First-principles data

- hexagonal thorium gold silicide (ThAuSi) (space group P-6m2), dilute Ni dopant: DFT (r2SCAN) (remark: it replaces Au; with a chemical potential of -1.08 eV for the replaced atom) impurity solution energy relative to its pure element -0.99 eV
- tetragonal Fe-Al compound FeAl (space group P4/mmm), dilute Zn dopant: DFT (r2SCAN) (remark: it replaces Fe; with a chemical potential of -0.19 eV for the replaced atom) impurity solution energy relative to its pure element 0.25 eV
- trigonal molybdenum carbide (Mo2C) (space group P-31m), dilute Sr_{Mo} center: DFT (r2SCAN) (remark: with a chemical potential of -0.02 eV for the replaced atom) impurity solution energy relative to its pure element 3.56 eV
- B2 CoAl (space group Pm-3m), dilute Mn solute: DFT (r2SCAN) (remark: it replaces Al; with a chemical potential of -1.07 eV for the replaced atom) impurity solution energy relative to its pure element 0.02 eV